The (11-20) surface of wurtzite MgSe in P63mc (6.3 Å film) was studied in revTPSS (remark: doubtful: it includes the strain energy of another functional's geometry), where its surface energy per unit area equals 0.5 J m-2.
A (010)-oriented surface of AlBN2 in Cm (4.0 Å slab) was studied in HSE06@PBE, where its calculated band gap E_g equals 2.5 eV.
Ga3Al2P2As3 in R3m was studied in PBE, where its cell parameter a equals 3.993 Å, its cell length c equals 48.88 Å, its mass per unit volume equals 4.058 g/cm³, its average nearest-neighbour interatomic distance equals 2.430 Å and its closest atom–atom distance equals 2.391 Å.
Within LDA, an Al(Si) center (site 1 of 2) in α-silicon nitride (1 out of 12) (remark: doubtful) is found to have a total spin magnetic moment of the cell of 0.410 μB and a maximum atom-resolved spin moment of 0.122 μB.
InGaAl2O6 in R3 was studied in PBE, where its S-wave velocity of the polycrystalline material equals 4.271 km s⁻¹ and its Θ_D (elastic) equals 657.0 K.
C substituting for N in w-BN in P63mc (under -0.75% of biaxial strain in the (0001) plane, 1 in 18) was studied in HSE03, where its calculated widest gap in the density of states around E_F equals 5.290 eV and its calculated E_gap (HOMO-LUMO) equals 0.000 eV. Experimentally, undoped BN (h-BN, P63/mmc) has a band gap of 6.1 eV.
ordered AlP0.8As0.2 in Cm was studied in HSE06, where its calculated widest gap in the density of states around E_F equals 2.141 eV and its calculated E_gap (HOMO-LUMO) equals 2.141 eV.
Within PBE0@PBE, Cs2Mg2Br2ClI3 in Pm is found to have a calculated band gap E_g of 5.4 eV.
TiGeO4 in Immm was studied in r²SCAN+rVV10, where its calculated band gap E_g equals 3.6 eV.
A free-standing 2D crystal of 2H-tin disulfide in P-3m1 (2L) was studied in PBE+D3(BJ), where its hole effective mass (harmonic mean over directions) equals 0.452 mₑ.
InGa3PAs2Sb in Pm was studied in PBE, where its formation energy equals -0.2 eV/atom.
A (010) film of TiGeSi (about 8 Å thick (on the ordered crystal's own axes), with Sn for the outermost Ge) was studied in LDA, where its average nearest-neighbour interatomic distance equals 2.544 Å, its distance between the outermost atomic planes equals 8.026 Å and its nearest-neighbour distance from a substitution site to the rest of the slab equals 2.668 Å.
A (100)-oriented surface of t-hafnia (9.0 Å slab) was studied in MACE-MPA-0 (machine-learned potential), where its surface energy per unit area equals 1.4 J m-2.
Within PBE0@PBE, a (11-20)-oriented surface of yttrium orthoaluminate (YAlO3) in R-3c (8.0 Å slab) is found to have a calculated band gap E_g of 6.3 eV.
Within rVV10, a (100)-oriented surface of RuNiSi2 in Pmn2_1 (9.0 Å slab) is found to have a vacuum work function of 4.9 eV.
Within HSE03, the (110) surface of chalcopyrite ZnGeP2 in I-42d (7.8 Å film) is found to have a calculated minimum direct band gap of 1.603 eV. As measured, bulk ZnGeP2 (chalcopyrite, I-42d) has a smallest direct gap of 2.37 eV (298 K).